Compound & Space group & Case & Method & Remark & Result \\
\hline
RuBi2PbO6 & R32 & under 6 GPa pressure & SevenNet-0 (machine-learned potential) & - & atomic volume 15.6 Å3/atom \\
CaCs2H2Cl2 & P4/mmm & - & r²SCAN+D3(BJ) & doubtful: it includes the strain energy of another functional's geometry & formation energy per atom -1.51 eV per atom \\